Computed values

Ta(CH3)(NH2)2Cl2 + NH3 → Ta(NH2)3Cl2 + CH4 (gas-phase protonolysis)
functional: ωB97X-D3(BJ)
molar activation entropy from infinitely separated reactants along the singlet reaction path at 1 bar and 298 K: -176.1 J/(mol K)
zero-point energy correction to the activation enthalpy from separated reactants (singlet pathway): 2.1 kJ mol⁻¹

the gas-phase oxidative addition Mo(CH2CHCHCH2)2 + H2O → MoH(CH2CHCHCH2)2(OH)
functional: ωB97X-D3(BJ)
ΔS‡ for the triplet channel referenced to the isolated reactants (T = 298 K, p = 1 bar): -155.4 J/(mol K)
ZPE term in the triplet-channel enthalpy barrier referenced to infinitely separated reactants: -3.3 kJ mol⁻¹